compound & symmetry & method & calculated band gap [eV] \\
\hline
SrCaCu2Cl8 & I422 & DFT-r2SCAN & 0.59 \\